First-principles data

Crystal; Symmetry; Method; Result
PtZrHfSe6; P3m1; rVV10; "elastic modulus C33 40.54 GPa; elastic modulus C44 13.55 GPa; Poisson's ratio (Voigt–Reuss–Hill average) 0.241"
Hf3Zn2In; P4/mmm; hybrid DFT (HSE06); "elastic modulus C33 145.0 GPa; elastic modulus C44 73.13 GPa; Poisson's ratio (Voigt–Reuss–Hill average) 0.315; vL (polycrystal) 3.869 km s⁻¹; vt (polycrystal) 2.012 km s⁻¹; Debye temperature ΘD from the average sound velocity 250.2 K"